r²SCAN+rVV10 predicts that C7H12O2 (#4) has a CBM effective mass of 9.00 m_e.
DFT (r2SCAN) gives NbO2 (#2) an elastic modulus c44 of 103 GPa, an elastic modulus c55 of 108 GPa, an elastic modulus c66 of 79.3 GPa, an elastic modulus c14 of 11.2 GPa, an elastic modulus c15 of 25.9 GPa and an elastic modulus c16 of -40.4 GPa.